Simulation summary

Formula & Case & Theory & Remark & Result \\
\hline
polar orthorhombic (Pca21) ZrO2 with Al on 6.25% of the cation sites and W on 3.12% of the cation sites & stress-free, one quasi-random Zr29Al2WO64 cell, single domain, axis 1 the long one and 3 along the polarization as counted from fluorite & r2SCAN+rVV10 & not checked against measurements & elastic constant C44 75 GPa; elastic constant C55 56 GPa; elastic constant C66 98 GPa \\
ZB InAs & Li_In defect & DD-RSH-CAM + a hydrogenic model with r2SCAN's band mass & spin-orbit coupling matters here, and is left out; this method missed its lab check & (0/−) thermodynamic transition level above the valence band edge 0.02 eV; (0/−) thermodynamic transition level below the conduction band edge 0.51 eV; (−/2−) thermodynamic transition level above the valence band edge 0.09 eV; (−/2−) thermodynamic transition level below the conduction band edge 0.44 eV \\
polar Pca2₁ ZrO2 with cation-site Nb and anion-site N fractions of 3.12% and 1.56% respectively & 0 GPa, Zr31NbO63N quasirandom supercell, single configuration, single domain, 1-axis on the long axis, 3-axis on the polarization vector as defined from cubic fluorite & LDA & not checked against measurements & elastic constant C11 402 GPa; elastic constant C22 394 GPa; elastic constant C33 378 GPa; elastic constant C23 134 GPa; elastic constant C13 128 GPa; elastic constant C12 164 GPa \\
SiO2 on Si0.75Ge0.25(001) strained to Si & Si dangling bond (backed by two Si and one Ge, a model of the Pb1 centre) near the interface, 1.0 Å into the Si0.75Ge0.25 from interface 1, total charge 0, reaction: Si-H + HF → Si-F + H2 & RPBE & one path at one site in one model; the products have a lower arrangement; not checked against measurements & reverse activation energy 1.22 eV \\
bare RuAl(110) & F atom (bonded to W, and to Al of the surface; F-W 2.18 Å, F-surface Al 1.86 Å; one of 2 alike) of intact adsorbed WF6, coverage 1.00 per nm² & r2SCAN+rVV10 & partly dissociated, with a bond stretched by over 18%; at best metastable, as a reacted form is lower & perpendicular height above the outermost heavy atom of the adsorbate-free substrate 1.9 Å \\
reactant complex of the gas-phase ligand exchange Nb((CH3)3CN)(N(CH3)2)3 + AlCl3 → Nb((CH3)3CN)(N(CH3)2)2Cl + Al(N(CH3)2)Cl2 & in the singlet electronic state & ωB97X-D3(BJ) & - & entropy relative to the separated reactants at 298 K and 1 bar -199.2 J/(mol K); overall charge on the first reactant's atoms by Hirshfeld (stockholder) partitioning 0.25 e \\
freestanding (01-12)-oriented α-Al2O3 (corundum structure, R-3c) film 8 cation layers thick & Miller indices referred to a 4.8 × 4.8 × 13.0 Å cell, 1 NH3 adsorbed per 24 Å² surface cell on each side & r2SCAN+rVV10 & not checked against measurements & surface formation energy (mean of both faces, relative to the crystal and free NH3 at 0 K) 1.1 J/m²; energy with respect to the bulk α phase (corundum, R-3c) and gas-phase NH3 at 0 K 211.8 meV per cation; adsorption energy per NH3 relative to the bare film (negative if favorable) -1.625 eV \\
amorphous oxide of In and Ga in the atomic ratio 2:1 & O atom (bonded to 3 In and 1 Ga; 2.75 Å from the defect) at an O vacancy (charge +2; the missing O was bonded to 2 In and 2 Ga; nearest metals Ga at 2.2 Å, In at 2.6 Å, In at 2.7 Å, Ga at 2.7 Å and Ga at 3.4 Å) & LAK on r2SCAN geometries & such values missed their lab check; a learned potential made the glass & C_Q(¹⁷O) 2.26 MHz \\
bare Mo(110) slab & surface Mo atom (bonded to 10 Mo, and to 3 C of the adsorbate; 0.1 Å above the adsorbate-free surface's top heavy atom) beside intact adsorbed pyridine, coverage = 0.89/nm2 & RPBE ΔSCF on r2SCAN+rVV10 geometries & its lab check passed, but had no case like this & Mo 3d5/2 BE (vs. EF, one-point calibration to experiment) 227.76 eV; Mo 3d5/2 CLS relative to the substrate component -0.14 eV \\
an extra Ru atom in amorphous SiOₓ with x = 1.5 & charge +2, Fermi level at mid-gap, mean over cells' lowest sites & DD-PBE0 on r2SCAN geometries & not checked against measurements; the glass is a bond-switching model; the glass settled further in some cells & solution energy relative to an isolated Ru atom -0.50 eV \\
low-density amorphous InGaZnO4 (5.24 g/cm³) & Ga atom (bonded to 4 O at 1.80 to 1.95 Å), defect-free quenched configuration #5 & HSE06 on r2SCAN geometries & such values missed their lab check; a learned potential made the glass & nuclear quadrupole coupling constant C_Q of ⁷¹Ga 25.5 MHz \\
freestanding Hf0.5Zr0.5O2 membrane with (011) faces and 8 cation layers, derived from the polar oIII polymorph (Pca2_1) & polar axis along c, alternating Hf and Zr planes, 3 NH3 adsorbed per 37 Å² surface cell on each side & r2SCAN+rVV10 & not checked against measurements & average bond length of NH2 coordinated to 1 cation on the negatively polarized surface 2.21 Å; avg. Bader partial charge of NH2 (bound to 1 cation, negative polar surface) -0.64 e; average bond length of NH3 coordinated to 1 cation on the negatively polarized surface 2.35 Å; avg. Bader partial charge of NH3 (bound to 1 cation, negative polar surface) 0.04 e; ⟨M–O⟩ bond length of 2-coordinated O at the negative polar (P⁻) termination 2.05 Å; mean Bader charge on O atoms coordinated to 2 cations on the negatively poled surface -1.29 e \\